DFT results

anatase TiO2 with 1 Mg for Ti and 1 W for Ti in 8 formula units, lowest arrangement found, stress-free, space group P-42m, the ideal anatase cell's axes a ≤ b | PBEsol on r2SCAN+rVV10 geometries (remark: not checked against measurements) | mean Born effective charge of Ti along a: 6.60 e | mean Born effective charge of Ti along b: 6.60 e | mean Born effective charge of Ti along c: 5.43 e | mean Born effective charge of Mg along a: 2.64 e | mean Born effective charge of Mg along b: 2.64 e | mean Born effective charge of Mg along c: 2.41 e
interstitial H in loosely packed, low-density amorphous InGaZnO4 (4.75 g/cm³), realization no. 8 of the 168-atom cell, electron chemical potential at the CBM, atomic reference ½H2 | HSE06 (relaxed in HSE06) (remark: a learned potential made the glass; not checked against measurements) | formation energy at the most stable site (charge +1): -1.30 eV | formation energy at the most stable site (charge -1, counting only the hydride at -1): 0.23 eV
gas-phase dissociative electron attachment e⁻ + Rh(OMe) → Rh + OCH3⁻ | B2GP-PLYP-D3(BJ)//ωB97X-D3(BJ) (remark: not checked against measurements; a ground state's spin is unsure; an atom's spin-orbit lowering may be too small) | thermochemical threshold energy at 0 K: 0.98 eV
non-polar orthorhombic (Pbcn) HfO2 with Ce on 6.25% of the cation sites, clamped to the polar phase's (111) plane at +2% biaxial strain, in its own lowest orientation, one quasi-random Hf30Ce2O64 cell | r2SCAN (remark: not checked against measurements) | energy relative to the polar Pca21 film: 16.8 meV per formula unit
vacuum-separated HfO2 (101) slab containing 6 cation planes and constructed from the tetragonal structure (space group P42/nmc), Miller indices based on a 3.6 × 3.6 × 5.2 Å unit cell, unpassivated, 2 In_Hf + 1 V_O per 45 Å² cell, In in the first subsurface cation layer | r2SCAN on r2SCAN+rVV10 geometries (remark: the same calculation in r2SCAN+rVV10 missed its lab check; the doped film is only metastable; the doped film is only metastable with the dopants in the middle) | segregation energy from the film's middle (negative if favorable): -0.824 eV per In
diamond-cubic Ge (Fd-3m), interstitial F next to interstitial O, at the measured lattice, charge -1, atom: F with 4 Ge at 2.13 to 2.72 Å and 1 O at 2.63 Å, part of the defect | PBEsol ΔSCF on r2SCAN geometries (remark: such values missed their lab check, which had only other elements; one k-point can split like atoms by about 0.3 eV) | core-level F 1s binding-energy shift (relative to interstitial F at charge -1): 0.28 eV
gas-phase reaction BMe2(OAc) → BMe2 + OAc | a collision-limit estimate on ωB97M-V//PBE0-D3(BJ) (remark: not checked against measurements) | log10 of an upper bound on the high-pressure rate constant in s⁻¹ (200 °C): -42.1 | log10 of an upper bound on the high-pressure rate constant in s⁻¹ (300 °C): -31.2 | log10 of an upper bound on the high-pressure rate constant in s⁻¹ (400 °C): -23.5
Mo in place of Nb at the 180° domain wall on (11-20) in R3c LiNbO3, the Y wall, charge +1, defect at (0, 0, 0) of the non-polar parent's rhombohedral cell, one defect per 82 Å² of wall | HSE06 on r2SCAN+rVV10 geometries (remark: not checked against measurements; uncorrected for its images' field, which can attract the wall) | binding energy to the wall (positive if they attract): -0.019 eV | size of its energy difference between the two domains: 0.002 eV
gas-phase dissociative electron attachment e⁻ + SrMe2 → SrMe + CH3⁻ | r2SCAN-D4//ωB97X-D3(BJ) (remark: not checked against measurements) | thermochemical threshold energy at 0 K: 1.93 eV
gaseous WCl4, name: tungsten tetrachloride | PBE0-D3(BJ)//ωB97X-D3(BJ) (remark: the singlet is spin-contaminated, so the true gap is probably about twice this) | electronic energy of the singlet relative to the triplet: 0.33 eV
a-Si3N4 with an areal density of 4.3 per nm² for NH2 and 4.3 per nm² for NH, bis(ethylbenzene)molybdenum adsorbed, 1.16 nm² surface unit cell, gas-phase pressure of 10 Pa | transition-state theory on r2SCAN+rVV10 (remark: not checked against measurements; a structure isn't fully relaxed; crowded by its periodic images; one patch of a glass that a learned potential made; the slab has a lower form) | log10 of the equilibrium fractional coverage by the intact molecule, ignoring reactions (250 °C): -5.0
asymmetric 105° grain boundary (-1 -7 0)/(0 0 1) in C49 ZrSi2 | r2SCAN | radius of the largest interstitial hole, to the nearest nucleus: 2.45 Å
isolated system of one neutral magnesium atom and one neutral thallium atom, lowest state found, E(AB) − E(A) − E(B) | scalar-relativistic Hartree-Fock (remark: not checked against measurements) | interaction energy (0.6 Å apart): 817.9 eV | interaction energy (0.7 Å apart): 490.0 eV | interaction energy (0.8 Å apart): 309.8 eV
Sr(C5Me5)2 adsorbed on hydroxylated α-Al2O3(0001), with 15.3 bridging OH per nm², coverage 0.73 per nm², intact | ωB97M-V//r2SCAN+rVV10 (remark: not checked against measurements) | adsorption energy (negative if bound): -1.27 eV
heavily doped SiGe (F-43m) with 3.12% substitution of Ge by C ([C] = 7.3×10²⁰ cm⁻³), periodically doped ordered alloy, neutral impurities, r2SCAN cell parameters from before doping | r2SCAN (remark: not checked against measurements) | mean linear lattice strain if the cell were freed: -0.672 % | linear lattice strain per dopant density: -9.18 Å³ | computed change in the band gap from the dopants' lattice strain alone: -0.031 eV
delta-Pd2Al3 (P-3m1) | rev-vdW-DF2 (remark: counts from a falsely ferromagnetic state of an element) | harmonic enthalpy of formation at 298 K: -0.772 eV/atom
titanium trialuminide (TiAl3) (No. 139), vacancy-mediated La diffusion, substitutional on the Al site, paired with V_Al | r2SCAN (remark: not checked against measurements; activation energies built on it missed their lab check) | migration barrier (within the (001) plane): 2.18 eV | upper bound on the migration barrier (in all three dimensions): 2.76 eV | top of the highest hop in which the guest moves (above the lowest guest-vacancy pair): 2.18 eV
reaction RhH(PF3)4(g) + 2 Al(CH3)2Cl(g) → RhAl(s) + Al(CH3)Cl2(g) + 4 PF3(g) + 2 CH3(g) + CH4(g) | r2SCAN+rVV10//rev-vdW-DF2 (remark: this method missed its lab check, putting depositions too far uphill) | electronic reaction energy: 3.16 eV | reaction free energy with each gas at 1 bar (200 °C): -0.49 eV | reaction free energy with each gas at 1 bar (300 °C): -1.17 eV | reaction free energy with each gas at 1 bar (400 °C): -1.84 eV
gas-phase reaction InCl2(SMe) → InCl2 + SMe | PBE0-D3(BJ) | In-S distance to the leaving ligand in the reactant: 2.350 Å | total Wiberg-Mayer bond order to the leaving ligand: 1.05 | relaxed force constant of the bond that breaks: 203 N/m | Bader charge on the leaving ligand in the reactant: -0.33 e | electronic dissociation energy to unrelaxed fragments: 277 kJ/mol
nickel monoaluminide (NiAl) (No. 221), step running parallel to [010] on Al-terminated (100) terraces, unreconstructed, one layer high, from the vicinal (301) surface with terraces 8.6 Å wide, lowest-energy edge termination in PBEsol at midway chemical potentials, whose least coordinated atom is Al with 8 neighbours, with 0.5 fewer Al atoms per period than the crystal and its terraces would have, mean over the Ni atoms with 13 neighbours within 2.98 Å | PBEsol | outward displacement from the bulk site (normal to the vicinal surface): 0.07 Å | mean change in its bond lengths from the bulk: 0.0 % | centre of its occupied d states (relative to the Fermi level): -2.40 eV
crystalline InP (F-43m) containing 6.25 Se_P impurities per hundred P sites (1.2×10²¹ cm⁻³), periodic dopant array, charge state q = 0, cell fixed to the undoped r2SCAN+rVV10 lattice, no SOC | TASK on r2SCAN geometries (remark: not checked against measurements; the sampled k-points may miss some valleys) | Fermi level above the conduction band edge (undoped host with as many electrons in jellium): 0.865 eV
tetragonal (P42/nmc) ZrO2:Gd with Gd at a cation-site fraction of 12.5% and compensating V_O at an O-site fraction of 3.12%, epitaxially strained to the (111) plane of the polar phase at 0% biaxial strain, in its own lowest-energy orientation, single Zr28Gd4O62 SQS | PBEsol (remark: not checked against measurements; the tetragonal cell is distorted, and is tetragonal only on average) | mean optical permittivity: 5.40
AlBrCl on Al/Sc-terminated Al3Sc(111) | optB88-vdW//rev-vdW-DF2 (remark: the same calculation in rev-vdW-DF2 missed its lab check) | formation energy (against Al(s), HBr(g), HCl(g) and H2(g)): -3.56 eV
Ag (Fm-3m), Sb on Ag's site at the coherent twin boundary on (111) | RPBE on rescaled r2SCAN geometries (VASP) (remark: not checked against measurements) | segregation energy (on the site nearest the fault plane, negative if bound): -0.018 eV
gas-phase dissociation GaCl(NEt2) → GaCl + NEt2 | ωB97M-V//ωB97X-D3(BJ) (remark: not checked against measurements) | bond dissociation energy at 0 K: 0.72 eV
Ir (Fm-3m), interstitial O, under 1 bar each of H2O and H2, if no compound forms | r2SCAN (remark: this method missed its lab check on heats of solution) | log10 of the solubility in O atoms per host atom (100 °C): -63.8 | log10 of the solubility in O atoms per host atom (400 °C): -36.3 | log10 of the solubility in O atoms per host atom (800 °C): -23.5
a free-standing (011) film of 4 cation layers cut from polar orthorhombic (Pca21) HfO2, polar axis c, bare | PBEsol on r2SCAN+rVV10 geometries (remark: not checked against measurements) | energy of the crystal that it was cut from relative to the bulk monoclinic (P21/c) phase: 60.0 meV per cation
the reaction Mo(NH3)(OH)* → MoO(NH3)* + H* on Mo/N-terminated β-Mo2N(001) | rev-vdW-DF2 (remark: this method missed its lab check) | activation barrier from the adsorbed reactant: 0.91 eV
reaction Ru(cyclo[C(CHCH3)CHCHCHCH])* → Ru* + cyclo[C(CHCH3)CHCHCHCH]* on Al-terminated RuAl(100) precovered with 7.4 Al per nm², 1.07 nm² of surface per periodic cell | RPBE//rev-vdW-DF2 (remark: a lower path, on which other bonds change too, may exist; only an estimate, as no saddle converged; the clean surface's value is doubtful) | energy of the transition state less that on the clean surface, both relative to the gas: -0.34 eV
the gas-phase reaction BiMe2(OtBu) → BiMe2 + OtBu | PBE0-D3(BJ) (remark: not checked against measurements) | bond dissociation enthalpy at 298 K: 244.9 kJ/mol | reaction entropy at 298 K and 1 bar: 176 J/(mol K)
As on Ga's site near the interface of Al2O3 on As-terminated In0.5Ga0.5As(001), 2.2 Å into the In0.5Ga0.5As from interface 2, the lower As-terminated (001) face of In0.5Ga0.5As against Al2O3, at a site bonded to 4 As | HSE06 (remark: one site in one model; includes a wider rearrangement of the stack; this method missed its lab check) | transition level above valence band of In0.5Ga0.5As (+2/+1): 0.20 eV | transition level below conduction band of In0.5Ga0.5As (+2/+1): 0.32 eV | transition level above valence band of amorphous Al2O3 (+2/+1): 3.78 eV | transition level below conduction band of amorphous Al2O3 (+2/+1): 1.66 eV
carbon (C) (No. 227), Re on a lattice site (Re_C) | DD-RSH-CAM (remark: not converged with the cell's size) | zero phonon line (hole capture at charge -1): 3.32 eV | relaxation energy (hole capture at charge -1): 0.04 eV | emission peak if radiative (hole capture at charge -1): 3.28 eV | emission width at 300 K (hole capture at charge -1): 0.11 eV